DFT results

GeSi2N4 (space group I-42d), neutral Si vacancy (VSi), 28-site supercell, all Δμ = 0 relative to the elemental phases; PBEsol (remark: doubtful: it includes the strain energy of another functional's geometry); E_form: 10.81 eV